Relaxed structures from a DFT study of hexafluorobutadiene adsorbed on bare θ-TaN(0001), ending in Ta

They can include metastable forms and reference structures, such as a clean host or a free molecule. Learned potentials proposed many of the starting structures, and made any amorphous part.

A slab (C4F6N36Ta48), relaxed in r2SCAN+rVV10 with the first 36 atoms held:
94
Lattice="10.1499 0 0 -5.0749 8.79 0 0 0 30" pbc="T T F"
Ta 0 0 5
Ta 5.075 0 5
Ta 2.537 1.465 5
Ta 7.612 1.465 5
Ta 0 2.93 5
Ta 5.075 2.93 5
Ta -2.537 4.395 5
Ta 2.537 4.395 5
Ta 0 5.86 5
Ta 5.075 5.86 5
Ta -2.537 7.325 5
Ta 2.537 7.325 5
N 3.383 0 6.44
N 8.458 0 6.44
N 0.846 1.465 6.44
N 5.921 1.465 6.44
N -1.692 2.93 6.44
N 3.383 2.93 6.44
N 0.846 4.395 6.44
N 5.921 4.395 6.44
N -1.692 5.86 6.44
N 3.383 5.86 6.44
N -4.229 7.325 6.44
N 0.846 7.325 6.44
Ta 0 0 7.88
Ta 5.075 0 7.88
Ta 2.537 1.465 7.88
Ta 7.612 1.465 7.88
Ta 0 2.93 7.88
Ta 5.075 2.93 7.88
Ta -2.537 4.395 7.88
Ta 2.537 4.395 7.88
Ta 0 5.86 7.88
Ta 5.075 5.86 7.88
Ta -2.537 7.325 7.88
Ta 2.537 7.325 7.88
N 8.46 0.005 9.324
N 0.844 1.461 9.322
N 5.919 1.465 9.324
N 3.386 2.926 9.322
N 8.454 2.933 9.325
N 0.847 4.395 9.318
N 5.923 4.393 9.328
N -1.695 5.858 9.331
N 3.384 5.86 9.314
N -4.229 7.329 9.327
N 0.845 7.322 9.317
N -1.697 8.783 9.321
Ta 0 0.002 10.786
Ta 2.533 1.456 10.767
Ta 7.61 1.468 10.771
Ta -0.001 2.931 10.757
Ta 5.073 2.928 10.775
Ta -2.538 4.397 10.788
Ta 2.543 4.393 10.757
Ta -0.001 5.858 10.763
Ta 5.078 5.864 10.758
Ta -2.542 7.324 10.787
Ta 2.542 7.328 10.755
Ta -0.004 8.784 10.757
N 3.357 5.859 12.141
N 8.445 0.021 12.188
N 0.843 1.473 12.185
N 5.901 1.456 12.186
N -1.685 2.934 12.177
N 3.385 2.909 12.186
N 0.865 4.39 12.164
N 5.915 4.382 12.198
N -1.686 5.855 12.244
N -4.236 7.343 12.188
N 0.862 7.324 12.159
N -1.696 8.767 12.183
Ta 2.576 1.433 13.626
Ta 0.059 2.958 13.595
Ta 2.563 4.381 13.636
Ta 5.005 5.82 13.591
Ta 0.071 5.864 13.638
Ta 2.502 7.385 13.612
Ta -0.013 8.76 13.607
Ta 7.595 1.536 13.651
Ta 5.061 2.843 13.692
Ta 7.61 4.363 13.715
Ta -2.572 7.283 13.711
Ta -0.036 0.078 13.83
F 6.731 2.87 15.154
C -1.419 5.832 15.22
C 6.358 5.808 15.242
F -5.023 8.785 15.703
C 4.999 5.454 15.752
C -2.6 5.803 15.955
F -0.244 5.855 16.011
F 4.957 4.218 16.381
F 4.472 6.321 16.654
F -2.568 5.731 17.282

A slab (C4F6N36Ta48), relaxed in r2SCAN+rVV10 with the first 36 atoms held:
94
Lattice="10.1499 0 0 -5.0749 8.79 0 0 0 30" pbc="T T F"
Ta 0 0 5
Ta 5.075 0 5
Ta 2.537 1.465 5
Ta 7.612 1.465 5
Ta 0 2.93 5
Ta 5.075 2.93 5
Ta -2.537 4.395 5
Ta 2.537 4.395 5
Ta 0 5.86 5
Ta 5.075 5.86 5
Ta -2.537 7.325 5
Ta 2.537 7.325 5
N 3.383 0 6.44
N 8.458 0 6.44
N 0.846 1.465 6.44
N 5.921 1.465 6.44
N -1.692 2.93 6.44
N 3.383 2.93 6.44
N 0.846 4.395 6.44
N 5.921 4.395 6.44
N -1.692 5.86 6.44
N 3.383 5.86 6.44
N -4.229 7.325 6.44
N 0.846 7.325 6.44
Ta 0 0 7.88
Ta 5.075 0 7.88
Ta 2.537 1.465 7.88
Ta 7.612 1.465 7.88
Ta 0 2.93 7.88
Ta 5.075 2.93 7.88
Ta -2.537 4.395 7.88
Ta 2.537 4.395 7.88
Ta 0 5.86 7.88
Ta 5.075 5.86 7.88
Ta -2.537 7.325 7.88
Ta 2.537 7.325 7.88
N 8.456 0 9.334
N 0.842 1.464 9.321
N 5.925 1.464 9.328
N 3.385 2.931 9.323
N 8.452 2.929 9.336
N 0.842 4.392 9.322
N 5.925 4.397 9.329
N -1.695 5.854 9.332
N 3.384 5.864 9.328
N -4.228 7.326 9.329
N 0.849 7.322 9.331
N -1.69 8.785 9.323
Ta -0.001 0.005 10.765
Ta 2.538 1.464 10.751
Ta 7.609 1.464 10.782
Ta -0.006 2.927 10.764
Ta 5.08 2.931 10.761
Ta 2.537 4.394 10.755
Ta 7.609 4.394 10.787
Ta -0.002 5.851 10.764
Ta 5.078 5.864 10.768
Ta -2.537 7.321 10.768
Ta 2.542 7.321 10.781
Ta 0.003 8.784 10.761
N 3.371 0.002 12.166
N 0.848 1.47 12.179
N 5.927 1.47 12.197
N 3.383 2.94 12.176
N 8.44 2.919 12.246
N 0.852 4.365 12.177
N 5.921 4.4 12.204
N -1.702 5.854 12.221
N 3.389 5.851 12.196
N -4.231 7.333 12.213
N 0.863 7.319 12.188
N 3.388 8.789 12.227
Ta 0.062 0.019 13.629
Ta 5.017 0.066 13.63
Ta 2.536 1.494 13.611
Ta 0.04 2.921 13.625
Ta 5.03 2.975 13.628
Ta 2.536 4.408 13.62
Ta 5.053 5.811 13.628
Ta 0.063 5.862 13.627
Ta -2.504 7.341 13.65
Ta 7.583 1.396 13.678
Ta 7.584 4.358 13.726
Ta 2.522 7.292 13.704
F 8.514 2.802 15.014
F 5.875 7.311 14.984
F 8.702 0.027 15.055
C 0.668 7.303 15.194
C -1.487 6.234 15.278
C 1.124 8.635 15.357
F -2.248 5.135 15.882
C -0.247 6.434 15.902
F 6.598 0.304 16.555
F 0.109 5.767 16.999

A slab (C4F6N36Ta48), relaxed in r2SCAN+rVV10 with the first 36 atoms held:
94
Lattice="10.1499 0 0 -5.0749 8.79 0 0 0 30" pbc="T T F"
Ta 0 0 5
Ta 5.075 0 5
Ta 2.537 1.465 5
Ta 7.612 1.465 5
Ta 0 2.93 5
Ta 5.075 2.93 5
Ta -2.537 4.395 5
Ta 2.537 4.395 5
Ta 0 5.86 5
Ta 5.075 5.86 5
Ta -2.537 7.325 5
Ta 2.537 7.325 5
N 3.383 0 6.44
N 8.458 0 6.44
N 0.846 1.465 6.44
N 5.921 1.465 6.44
N -1.692 2.93 6.44
N 3.383 2.93 6.44
N 0.846 4.395 6.44
N 5.921 4.395 6.44
N -1.692 5.86 6.44
N 3.383 5.86 6.44
N -4.229 7.325 6.44
N 0.846 7.325 6.44
Ta 0 0 7.88
Ta 5.075 0 7.88
Ta 2.537 1.465 7.88
Ta 7.612 1.465 7.88
Ta 0 2.93 7.88
Ta 5.075 2.93 7.88
Ta -2.537 4.395 7.88
Ta 2.537 4.395 7.88
Ta 0 5.86 7.88
Ta 5.075 5.86 7.88
Ta -2.537 7.325 7.88
Ta 2.537 7.325 7.88
N 0.843 1.461 9.319
N 5.919 1.466 9.326
N 3.385 2.933 9.326
N 8.453 2.928 9.322
N 0.845 4.396 9.322
N 5.915 4.396 9.331
N -1.692 5.859 9.322
N 3.387 5.861 9.328
N 0.848 7.327 9.329
N 5.92 7.321 9.331
N -1.688 8.789 9.324
N 3.384 8.786 9.328
Ta 5.08 0.002 10.772
Ta 2.537 1.469 10.753
Ta 7.608 1.462 10.766
Ta -0.009 2.927 10.753
Ta 5.07 2.933 10.778
Ta 2.537 4.396 10.766
Ta 7.605 4.394 10.764
Ta 0 5.859 10.763
Ta 5.079 5.861 10.786
Ta -2.533 7.322 10.764
Ta 2.543 7.323 10.772
Ta 5.077 8.782 10.77
N 3.401 0.014 12.179
N 0.826 1.472 12.154
N 5.918 1.478 12.195
N 3.393 2.942 12.193
N 8.442 2.93 12.172
N 0.835 4.394 12.178
N 5.908 4.385 12.221
N -1.681 5.834 12.184
N 3.39 5.856 12.204
N -4.22 7.324 12.218
N 0.852 7.323 12.217
N 3.378 8.778 12.214
Ta 2.481 1.484 13.601
Ta 7.608 1.501 13.631
Ta 0.01 2.958 13.617
Ta -2.515 4.365 13.632
Ta 2.533 4.415 13.635
Ta -0.007 5.824 13.636
Ta -2.476 7.333 13.624
Ta 2.55 7.282 13.641
Ta 0.023 0.036 13.652
Ta 5.071 0.018 13.657
Ta 5.095 2.887 13.719
Ta 5.063 5.798 13.721
F 8.388 0.006 14.992
F 0.876 7.331 15.005
C 3.249 0.084 15.196
C -4.007 7.747 15.269
C 3.394 1.504 15.58
F 4.804 1.995 15.844
F 5.444 6.576 15.848
C -2.757 7.967 15.869
F 2.793 1.873 16.72
F -2.407 7.341 16.995

A slab (C4F6N36Ta48), relaxed in r2SCAN+rVV10 with the first 36 atoms held:
94
Lattice="10.1499 0 0 -5.0749 8.79 0 0 0 30" pbc="T T F"
Ta 0 0 5
Ta 5.075 0 5
Ta 2.537 1.465 5
Ta 7.612 1.465 5
Ta 0 2.93 5
Ta 5.075 2.93 5
Ta -2.537 4.395 5
Ta 2.537 4.395 5
Ta 0 5.86 5
Ta 5.075 5.86 5
Ta -2.537 7.325 5
Ta 2.537 7.325 5
N 3.383 0 6.44
N 8.458 0 6.44
N 0.846 1.465 6.44
N 5.921 1.465 6.44
N -1.692 2.93 6.44
N 3.383 2.93 6.44
N 0.846 4.395 6.44
N 5.921 4.395 6.44
N -1.692 5.86 6.44
N 3.383 5.86 6.44
N -4.229 7.325 6.44
N 0.846 7.325 6.44
Ta 0 0 7.88
Ta 5.075 0 7.88
Ta 2.537 1.465 7.88
Ta 7.612 1.465 7.88
Ta 0 2.93 7.88
Ta 5.075 2.93 7.88
Ta -2.537 4.395 7.88
Ta 2.537 4.395 7.88
Ta 0 5.86 7.88
Ta 5.075 5.86 7.88
Ta -2.537 7.325 7.88
Ta 2.537 7.325 7.88
N 3.383 -0.001 9.323
N 8.457 -0.001 9.323
N 0.845 1.464 9.323
N 5.92 1.464 9.323
N 3.382 2.929 9.323
N 8.457 2.929 9.323
N 0.845 4.394 9.323
N 5.921 4.394 9.322
N -1.692 5.859 9.323
N 3.383 5.859 9.323
N -4.229 7.324 9.323
N 0.845 7.324 9.323
Ta 0 0 10.769
Ta 5.075 0 10.77
Ta 2.537 1.465 10.77
Ta 7.612 1.465 10.77
Ta 0 2.93 10.77
Ta 5.075 2.93 10.769
Ta -2.538 4.395 10.77
Ta 2.537 4.395 10.769
Ta 0 5.86 10.77
Ta 5.075 5.86 10.769
Ta -2.537 7.325 10.77
Ta 2.537 7.325 10.769
N 8.457 -0.001 12.178
N 0.845 1.464 12.178
N 5.92 1.464 12.179
N 3.382 2.929 12.177
N 8.456 2.928 12.18
N 0.845 4.394 12.178
N 5.92 4.394 12.177
N -1.693 5.858 12.179
N 3.382 5.859 12.177
N 0.845 7.324 12.178
N 5.92 7.324 12.178
N -1.692 8.789 12.178
Ta 5.072 -0.001 13.647
Ta 2.536 1.462 13.646
Ta -0.001 2.927 13.645
Ta 5.071 2.929 13.641
Ta 2.535 4.392 13.647
Ta 7.611 4.393 13.649
Ta -0.001 5.859 13.645
Ta 5.072 5.856 13.644
Ta -2.538 7.323 13.645
Ta 2.537 7.321 13.644
Ta 5.074 8.786 13.645
Ta 7.612 1.463 13.65
F 7.54 1.339 16.917
F 7.175 4.395 16.897
F 5.594 0.433 17.281
C 6.434 1.373 17.632
C 7.548 4.277 18.154
F -1.733 5.191 18.493
C 6.205 2.262 18.596
C 7.097 3.326 18.971
F 5.061 2.15 19.301
F 7.507 3.351 20.255

A slab (C4F6N36Ta48), relaxed in rev-vdW-DF2 with the first 36 atoms held:
94
Lattice="10.1844 0 0 -5.0922 8.8199 0 0 0 30.102" pbc="T T F"
Ta 0 0 5.017
Ta 5.092 0 5.017
Ta 2.546 1.47 5.017
Ta 7.638 1.47 5.017
Ta 0 2.94 5.017
Ta 5.092 2.94 5.017
Ta -2.546 4.41 5.017
Ta 2.546 4.41 5.017
Ta 0 5.88 5.017
Ta 5.092 5.88 5.017
Ta -2.546 7.35 5.017
Ta 2.546 7.35 5.017
N 3.394 0 6.462
N 8.487 0 6.462
N 0.849 1.47 6.462
N 5.941 1.47 6.462
N -1.698 2.94 6.462
N 3.395 2.94 6.462
N 0.849 4.41 6.462
N 5.941 4.41 6.462
N -1.698 5.88 6.462
N 3.394 5.88 6.462
N -4.243 7.35 6.462
N 0.849 7.35 6.462
Ta 0 0 7.907
Ta 5.092 0 7.907
Ta 2.546 1.47 7.907
Ta 7.638 1.47 7.907
Ta 0 2.94 7.907
Ta 5.092 2.94 7.907
Ta -2.546 4.41 7.907
Ta 2.546 4.41 7.907
Ta 0 5.88 7.907
Ta 5.092 5.88 7.907
Ta -2.546 7.35 7.907
Ta 2.546 7.35 7.907
N 3.391 0 9.358
N 8.484 -0.001 9.351
N 0.851 1.472 9.352
N 5.939 1.472 9.354
N -1.696 2.942 9.355
N 3.395 2.94 9.363
N 0.851 4.409 9.359
N 5.943 4.407 9.357
N -1.698 5.881 9.357
N 3.393 5.876 9.353
N -4.243 7.349 9.355
N 0.845 7.348 9.353
Ta 2.548 1.474 10.809
Ta 7.639 1.47 10.794
Ta 0.004 2.94 10.803
Ta 5.094 2.938 10.812
Ta -2.539 4.412 10.806
Ta 2.547 4.407 10.816
Ta -0.005 5.878 10.805
Ta 5.093 5.883 10.799
Ta 2.541 7.343 10.795
Ta -2.549 7.352 10.815
Ta -0.007 8.819 10.799
Ta 5.092 8.818 10.792
N 8.483 0.001 12.211
N 5.956 1.434 12.217
N 0.853 1.463 12.221
N -1.689 2.935 12.238
N 5.955 4.418 12.217
N -1.696 5.906 12.234
N 3.397 5.878 12.216
N -4.239 7.357 12.218
N 0.836 7.357 12.219
N -1.712 8.817 12.236
N 3.388 2.939 12.27
N 0.84 4.401 12.262
Ta 5.135 0.003 13.668
Ta 2.489 1.39 13.726
Ta 7.64 1.44 13.661
Ta 0.006 2.899 13.662
Ta 5.09 2.914 13.699
Ta 2.585 4.436 13.73
Ta 7.591 4.446 13.707
Ta 0.005 5.927 13.672
Ta 5.065 5.897 13.672
Ta 2.56 7.377 13.668
Ta 5.064 8.811 13.652
Ta -2.52 7.335 13.843
F -1.659 2.9 15.043
F 0.78 4.406 15.048
C 6.025 4.522 15.083
C 3.787 3.669 15.435
C 3.962 2.284 15.699
F -2.67 7.483 15.729
F 2.594 1.583 15.847
C 4.878 4.562 15.85
F 4.64 1.812 16.754
F 4.805 5.18 17.059

A slab (C4F6N36Ta48), relaxed in vdW-DF2 with the first 36 atoms held:
94
Lattice="10.427 0 0 -5.2135 9.03 0 0 0 30.819" pbc="T T F"
Ta 0 0 5.137
Ta 5.214 0 5.137
Ta 2.606 1.505 5.137
Ta 7.82 1.505 5.137
Ta 0 3.01 5.137
Ta 5.214 3.01 5.137
Ta -2.606 4.515 5.137
Ta 2.606 4.515 5.137
Ta 0 6.02 5.137
Ta 5.213 6.02 5.137
Ta -2.606 7.525 5.137
Ta 2.606 7.525 5.137
N 3.475 0 6.616
N 8.689 0 6.616
N 0.869 1.505 6.616
N 6.083 1.505 6.616
N -1.738 3.01 6.616
N 3.475 3.01 6.616
N 0.869 4.515 6.616
N 6.083 4.515 6.616
N -1.738 6.02 6.616
N 3.475 6.02 6.616
N -4.345 7.525 6.616
N 0.869 7.525 6.616
Ta 0 0 8.095
Ta 5.214 0 8.095
Ta 2.606 1.505 8.095
Ta 7.82 1.505 8.095
Ta 0 3.01 8.095
Ta 5.214 3.01 8.095
Ta -2.606 4.515 8.095
Ta 2.606 4.515 8.095
Ta 0 6.02 8.095
Ta 5.213 6.02 8.095
Ta -2.606 7.525 8.095
Ta 2.606 7.525 8.095
N 3.475 -0.001 9.577
N 8.689 -0.001 9.577
N 0.869 1.504 9.577
N 6.082 1.504 9.576
N -1.738 3.009 9.577
N 3.474 3.01 9.577
N 0.869 4.514 9.578
N 6.082 4.514 9.576
N -1.738 6.019 9.577
N 3.474 6.019 9.577
N -4.345 7.525 9.576
N 0.869 7.524 9.577
Ta 0 0 11.064
Ta 5.213 0 11.064
Ta 2.606 1.506 11.064
Ta 7.82 1.505 11.063
Ta 0.001 3.01 11.065
Ta 5.213 3.011 11.063
Ta -2.606 4.515 11.063
Ta 2.606 4.515 11.067
Ta 0 6.02 11.065
Ta 5.213 6.02 11.062
Ta -2.607 7.526 11.064
Ta 2.606 7.524 11.064
N 3.474 0 12.502
N 0.868 1.503 12.503
N 6.082 1.503 12.501
N 3.473 3.012 12.507
N 8.689 3.008 12.502
N 0.871 4.514 12.508
N 6.082 4.514 12.5
N -1.739 6.018 12.502
N 3.472 6.015 12.505
N 0.867 7.524 12.503
N 6.081 7.524 12.501
N 3.475 9.028 12.502
Ta 2.61 1.497 14.02
Ta 7.819 1.502 14.022
Ta -0.008 3.007 14.02
Ta 5.216 3.002 14.014
Ta 2.609 4.514 14.046
Ta 7.816 4.512 14.021
Ta -0.01 6.019 14.02
Ta 5.215 6.02 14.013
Ta -2.611 7.521 14.022
Ta 2.607 7.527 14.019
Ta -0.002 9.028 14.023
Ta 5.213 9.028 14.023
F 2.526 4.524 16.872
C 3.611 4.398 17.749
F 6.557 4.612 17.756
C 4.41 5.588 17.923
C 5.75 5.662 17.946
F 3.032 2.128 18.047
F 3.703 6.758 18.111
F 6.429 6.781 18.2
C 3.773 3.2 18.326
F 4.712 2.941 19.241

A slab (C4F6N36Ta48), relaxed in rev-vdW-DF2 with the first 36 atoms held:
94
Lattice="10.1844 0 0 -5.0922 8.8199 0 0 0 30.102" pbc="T T F"
Ta 0 0 5.017
Ta 5.092 0 5.017
Ta 2.546 1.47 5.017
Ta 7.638 1.47 5.017
Ta 0 2.94 5.017
Ta 5.092 2.94 5.017
Ta -2.546 4.41 5.017
Ta 2.546 4.41 5.017
Ta 0 5.88 5.017
Ta 5.092 5.88 5.017
Ta -2.546 7.35 5.017
Ta 2.546 7.35 5.017
N 3.394 0 6.462
N 8.487 0 6.462
N 0.849 1.47 6.462
N 5.941 1.47 6.462
N -1.698 2.94 6.462
N 3.395 2.94 6.462
N 0.849 4.41 6.462
N 5.941 4.41 6.462
N -1.698 5.88 6.462
N 3.394 5.88 6.462
N -4.243 7.35 6.462
N 0.849 7.35 6.462
Ta 0 0 7.907
Ta 5.092 0 7.907
Ta 2.546 1.47 7.907
Ta 7.638 1.47 7.907
Ta 0 2.94 7.907
Ta 5.092 2.94 7.907
Ta -2.546 4.41 7.907
Ta 2.546 4.41 7.907
Ta 0 5.88 7.907
Ta 5.092 5.88 7.907
Ta -2.546 7.35 7.907
Ta 2.546 7.35 7.907
N 3.394 0.004 9.359
N 8.488 0.004 9.354
N 0.851 1.474 9.364
N 5.941 1.472 9.361
N -1.695 2.943 9.364
N 3.393 2.936 9.363
N 0.847 4.407 9.359
N 5.941 4.406 9.361
N -1.7 5.875 9.359
N 3.394 5.877 9.356
N 5.94 7.348 9.358
N 0.849 7.353 9.354
Ta 0.005 0.001 10.796
Ta 5.094 0.004 10.799
Ta 2.545 1.472 10.817
Ta 7.645 1.475 10.803
Ta 0.004 2.94 10.818
Ta 5.092 2.937 10.808
Ta 2.54 4.407 10.804
Ta 7.637 4.404 10.817
Ta -0.004 5.881 10.796
Ta 5.084 5.872 10.801
Ta -2.545 7.348 10.793
Ta 2.546 7.355 10.79
N 3.408 0.005 12.244
N 8.472 0.014 12.217
N 0.843 4.412 12.244
N 5.935 4.406 12.239
N -1.702 5.866 12.23
N 3.372 5.871 12.219
N 5.95 7.322 12.214
N 0.86 7.353 12.219
N 0.85 1.476 12.264
N 5.951 1.479 12.253
N -1.685 2.94 12.263
N 3.393 2.947 12.264
Ta -2.474 7.348 13.649
Ta 2.508 1.46 13.716
Ta 7.641 1.492 13.679
Ta -0.062 2.966 13.75
Ta 5.093 2.975 13.69
Ta 2.541 4.43 13.686
Ta -2.583 4.514 13.737
Ta 0.062 5.86 13.663
Ta 5.079 5.865 13.708
Ta 2.548 7.319 13.655
Ta 5.034 8.735 13.654
Ta 0.05 8.775 13.673
F 5.929 1.458 15.068
F 3.415 2.919 15.078
C -4.129 7.407 15.135
F -1.572 8.81 15.061
C 0.995 1.047 15.305
C -3.476 6.111 15.279
C -4.396 8.618 15.905
F 0.341 2.188 15.957
F -3.158 5.692 16.557
F 5.149 8.553 17.088

A slab (C4F6N36Ta48), relaxed in vdW-DF2 with the first 36 atoms held:
94
Lattice="10.427 0 0 -5.2135 9.03 0 0 0 30.819" pbc="T T F"
Ta 0 0 5.137
Ta 5.214 0 5.137
Ta 2.606 1.505 5.137
Ta 7.82 1.505 5.137
Ta 0 3.01 5.137
Ta 5.214 3.01 5.137
Ta -2.606 4.515 5.137
Ta 2.606 4.515 5.137
Ta 0 6.02 5.137
Ta 5.213 6.02 5.137
Ta -2.606 7.525 5.137
Ta 2.606 7.525 5.137
N 3.475 0 6.616
N 8.689 0 6.616
N 0.869 1.505 6.616
N 6.083 1.505 6.616
N -1.738 3.01 6.616
N 3.475 3.01 6.616
N 0.869 4.515 6.616
N 6.083 4.515 6.616
N -1.738 6.02 6.616
N 3.475 6.02 6.616
N -4.345 7.525 6.616
N 0.869 7.525 6.616
Ta 0 0 8.095
Ta 5.214 0 8.095
Ta 2.606 1.505 8.095
Ta 7.82 1.505 8.095
Ta 0 3.01 8.095
Ta 5.214 3.01 8.095
Ta -2.606 4.515 8.095
Ta 2.606 4.515 8.095
Ta 0 6.02 8.095
Ta 5.213 6.02 8.095
Ta -2.606 7.525 8.095
Ta 2.606 7.525 8.095
N 3.475 0.003 9.583
N 8.69 0.004 9.576
N 0.872 1.509 9.589
N 6.082 1.506 9.585
N -1.736 3.012 9.589
N 3.474 3.006 9.587
N 0.867 4.511 9.583
N 6.083 4.51 9.585
N -1.741 6.015 9.582
N 3.474 6.016 9.579
N 0.868 7.528 9.576
N 6.081 7.523 9.581
Ta 2.607 7.531 11.045
Ta 0.007 0.001 11.053
Ta 5.215 0.005 11.057
Ta 2.607 1.506 11.078
Ta 7.831 1.51 11.062
Ta 0.005 3.009 11.08
Ta 5.213 3.005 11.067
Ta 2.6 4.511 11.062
Ta 7.817 4.508 11.077
Ta -0.007 6.022 11.051
Ta 5.203 6.011 11.059
Ta -2.608 7.522 11.051
N 8.685 0.014 12.501
N 6.098 1.512 12.546
N 0.86 4.525 12.529
N 6.069 4.51 12.529
N -1.752 6.008 12.514
N 3.449 6.01 12.501
N 0.881 7.531 12.501
N 6.085 7.495 12.502
N -1.726 9.029 12.539
N 0.876 1.504 12.555
N -1.72 3.009 12.554
N 3.472 3.016 12.559
Ta 7.834 1.528 14.01
Ta 5.215 3.053 14.019
Ta 2.596 4.545 14.017
Ta 0.069 5.995 13.988
Ta 5.188 5.997 14.041
Ta -2.518 7.513 13.975
Ta 2.608 7.492 13.978
Ta 5.148 8.931 13.986
Ta 0.064 8.971 14.003
Ta 2.553 1.493 14.054
Ta -0.079 3.054 14.093
Ta -2.645 4.628 14.079
F 6.075 1.491 15.418
F 3.497 2.99 15.43
F -1.58 9.005 15.417
C -4.201 7.576 15.497
C -3.577 6.276 15.637
C 1.068 0.992 15.678
F 0.344 2.184 16.308
C -4.457 8.783 16.277
F -3.251 5.844 16.944
F 5.329 8.712 17.484
